trigonal TiSiC₂ (P3m1), (0001) biaxial strain, ε_∥ = +2%, ε_⊥ = 0; GW (G0W0@PBEsol); calculated minimum direct band gap: 1.822 eV
monoclinic Ga₃AlAs₃Sb (Cm), ε_[001] = +1.6%, uniaxial; HSE06@PBE; calculated minimum direct band gap: 0.919 eV
triclinic InAl₂GaAs₃Sb (P1); DFT (PBEsol); calculated minimum direct band gap: 0.353 eV
hexagonal BaSrPt₂O₆ (P-6m2), under 2.5 GPa; LAK; calculated minimum direct band gap: 2.462 eV